Formula & Case & Functional & Remark & d(Ge–Cl) of the new bond in the product [Å] & d(Si–H) of the new bond in the product [Å] \\
\hline
hydrogen-passivated Si₀.₅Ge₀.₅(100)-2×1 surface with a single H bonded to every dimer atom & etch step (*Ge)(*Si)(*SiH)GeH + HCl(g) → (*Ge)(*Si)GeHCl + *SiH2 (HCl breaking the Ge-Si dimer bond), reacting Ge with initial Ge–H 1.54 Å, Ge–Si 2.40 and 2.46 Å and Ge–Ge 2.44 Å, 2.46 Å bond cleaved, 1.22 nm² supercell & r²SCAN+rVV10 & one random arrangement of the alloy & 2.18 & 1.48 \\